a freestanding HfO2 membrane with (001) faces and 6 cation layers, derived from the polar oIII polymorph (Pca2_1) (polar axis along c, uptake of 3 H2O per face per 26 Å² cell, face polarity as cut) was studied in r²SCAN+rVV10 (remark: not checked against measurements), where its bulk energy of the parent phase with respect to monoclinic P21/c bulk equals 44.8 meV per cation.
Within r²SCAN+rVV10, an unsupported (100) nanosheet comprising 4 cationic layers of c-ZrO2 (Fm-3m) (before adsorption) (remark: not checked against measurements) is found to have a bulk energy of the parent phase with respect to monoclinic P21/c bulk of 138.1 meV per cation.
a free-standing (001) film of 6 cation layers cut from tetragonal (P42/nmc) Hf0.5Zr0.5O2 (indexed on a 3.6 × 3.6 × 5.2 Å cell, Hf and Zr in alternate planes, with 2 NH3 taken up on each face per 26 Å² cell) was studied in one-shot HSE06 on r²SCAN+rVV10 orbitals and geometries (remark: not checked against measurements), where its bulk energy of the parent phase with respect to monoclinic P21/c bulk equals 125.5 meV per cation.